Q: What does DFT (LDA) give for O1 Y4 (Pm-3m)?
A: The bulk modulus B is 72 GPa.

Task: estimate the optB88-vdW result for Al1 In1 S2 (R-3m).
Answer: C33 113.2 GPa, C44 15.65 GPa, Poisson's ratio (Voigt–Reuss–Hill average) 0.309, polycrystalline longitudinal sound velocity 4.763 km/s, v_t (polycrystal) 2.503 km/s and Debye temperature from elastic wave velocities 302.9 K

Q: What does DFT-HSE06 give for KRhF6 (R-3) (at 15 GPa) (remark: without LO-TO splitting)?
A: The highest-frequency Γ mode without LO–TO splitting is 703 1/cm.

Task: estimate the DFT-PBEsol result for In2 Lu1 N4 Sc1 (R-3m).
Answer: directionally averaged long-wavelength refractive index 3.011

Q: What does PET-OMat-S (machine-learned potential) give for Ge2 Ni1 Y1 (Amm2)?
A: The atomic volume is 20.4 Å3/atom.

Task: estimate the DFT-r2SCAN result for N1 O1 Y2 (R-3m).
Answer: atomic volume 14.2 Å3/atom

Q: What does DFT-r2SCAN give for Ag1 B1 O4 Sn1 (I-4)?
A: The density is 5.356 g/cm3, the ⟨d_NN⟩ is 1.668 Å, the cell parameter a is 5.103 Å, the c lattice constant is 7.177 Å and the avg. NN distance at the Sn site (4 neighbors) is 1.958 Å.

Task: estimate the DFT-r2SCAN result for Mg1 N1 O1 Sc1 (P4/mmm).
Answer: atomic volume 10.6 Å3/atom

Q: What does DFT (LDA) give for Ta3NbV2C6 (P3m1)?
A: The atomic volume is 10.2 Å3/atom.

Q: What does PET-OMAD-S (machine-learned potential) give for Au1 C2 Ge1 Hf4 (P-6m2) (remark: without LO-TO splitting)?
A: The highest-frequency Γ mode without LO–TO splitting is 584 1/cm.

Task: estimate the DFT-HSE06 result for N1 Pd1 Zr2 (P63/mmc).
Answer: calculated band-gap energy 0.00 eV

Task: estimate the r²SCAN+rVV10 result for H1 I1 O1 Pb1 (C2/m).
Answer: formation energy from the elements -1.17 eV/atom

Q: What does DFT-r2SCAN give for F6 Y1 Zr1 (Fm-3m)?
A: The atomic volume is 19.7 Å3/atom.

Task: estimate the MACE-MPA-0 (machine-learned potential) result for RbCrF6 (R-3) (-3.6% biaxial strain in the (0001) plane).
Answer: atomic volume 18.2 Å3/atom

Q: What does DFT (LDA) give for Cd2Mg3S3Se2 (R3m)?
A: The C13 is 43.66 GPa, the C33 is 88.27 GPa, the C44 is 12.73 GPa, the Poisson's ratio (Voigt–Reuss–Hill average) is 0.380, the polycrystalline longitudinal sound velocity is 4.600 km/s and the v_t (polycrystal) is 2.023 km/s.

Q: What does DFT-HSE06 give for Al1 F6 Sb1 (R-3)?
A: The formation energy from the elements is -2.96 eV/atom.